Simulation summary

rhombohedral C5 Ta1 Ti4 (R-3m, No. 166), +1.5% uniaxial strain along [0001] by DFT-r2SCAN -> electronic DOS in a window of about ±0.2 eV centered on the Fermi energy 0.210 states/eV per atom, energy difference ΔE with respect to the unstrained lattice 3.400 meV atom⁻¹, uniaxial normal stress (compression negative) 7.214 GPa
tetragonal Nb1 O3 Rb1 (P4mm, No. 99) by GW (G₀W₀@LDA) (remark: doubtful: the cells may differ in a second way, such as a distortion that only some of them made, so their differences needn't come from the stated change) -> theoretical E_gap 3.37 eV
S1 Se1 Sn1, two-dimensional crystal by HSE06@PBE (remark: doubtful) -> ionization potential 6.91 eV
hexagonal Ge4 Na2 Ni3 Pd3 (P6/mmm, No. 191), +0.5% uniaxial strain along [0001] by DFT-PBE -> electronic DOS in a window of about ±0.4 eV centered on the Fermi energy 0.394 states/eV per atom, energy difference ΔE with respect to the unstrained lattice 0.250 meV atom⁻¹, uniaxial normal stress (compression negative) 0.756 GPa
trigonal Ge2 Pb1 Si1 (P3m1, No. 156), +2% biaxial strain in the (0001) plane by DFT-PBEsol -> perpendicular strain ε⊥ along the (0001) normal -0.961 %
trigonal Ba1 Cs2 Hf1 S4 (P-3m1, No. 164) by PET-OMat-S (machine-learned potential) -> elastic stiffness coefficient c44 11.67 GPa
Cu3Ti-type Cu3Sn, -2% uniaxial strain along [001] by DFT-PBEsol -> longest center-to-vertex distance in the Sn coordination polyhedron 2.750 Å, avg. transverse strain εT 0.732 %
trigonal Ga2 In1 N3 (P3m1, No. 156) by PET-OMAD-S+D3(BJ) (machine-learned potential) -> V/N 12.5 Å³/atom